{"formula": "the gas-phase abstraction ScCp2Cl + SiCl3 → ScCp2 + SiCl4", "xc": "ωB97X-D3(BJ)", "charge on Sc in the first product from Hirshfeld population analysis [e]": 0.34, "r(Si–Cl) for the bond formed in the second product [Å]": 2.02, "Mayer bond index for the Si-Cl bond formed in the second product": 1.25, "Hirshfeld charge on Si in the second product [e]": 0.34}